First-principles data

Crystal	Symmetry	Case	Functional	Mean nearest-neighbour (NN) spacing [Å]	d_min(La–first shell) [Å]	Longest La bond length in the first coordination shell [Å]
rubidium lanthanum manganese arsenide (RbLaMn4As4)	C2/m, monoclinic	+4.5% shear, axes [010] and [001]	DFT (PBE)	2.634	3.187	4.052